Simulation summary

We ran BEEF-vdW on Mn2OSe in I-42d and found that its net spin moment is 0.00 μB/atom.
When BeBrF in P21/c is calculated with r²SCAN+rVV10, the ΔE_f is -2.31 eV/atom.
When Nb2BP in P63/mmc is calculated with r²SCAN, the net spin moment is 0.00 μB/atom.
When YAu2 intermetallic in Imma is calculated with r²SCAN, the cell volume per atom is 21.7 Å³/atom.
We ran r²SCAN on SrRh2Cu3 intermetallic in P6/mmm and found that its ΔE_f is -0.15 eV/atom.
We ran r²SCAN on the lanthanum gallium germanide LaGa2Ge2 in P-3m1 and found that its net spin moment is 0.00 μB/atom.
When Eu2GeS4 in P21 is calculated with r²SCAN+rVV10, the maximum atomic magnetic moment μ_max is 6.84 μB, the magnetisation μ_0M is 0.97 T and the E(lowest non-FM order) − E(FM) is 3 meV per magnetic atom.
When NaMnP2O7 in P1 is calculated with r²SCAN+U, the ΔE_f is -2.40 eV/atom.
We ran the learned potential PET-MAD, at its own relaxed structure and not DFT's on the yttrium copper zirconium oxide YCuZr2O6 in R-3m and found that its MLIP-relaxed volume is 12.88 Å³/atom, its formation energy from geometry optimization with a machine learning interatomic potential alone is -3.240 eV/atom and its E_hull (ML potential only, no DFT relaxation) is 77 meV atom⁻¹.
We ran r²SCAN on Hg2OF2 in C2/m and found that its cell volume per atom is 15.9 Å³/atom.
We ran r²SCAN+U on the actinium titanium oxide AcTiO3 in R-3m and found that its mass density is 8.23 g cm⁻³ and its energy relative to competing phases is 39 meV atom⁻¹.
When CdI3Br in Fddd is calculated with GGA-PBE, the mass density is 1.33 g cm⁻³, the energy relative to competing phases is 12 meV atom⁻¹ and the atomisation energy per atom is 1.65 eV/atom.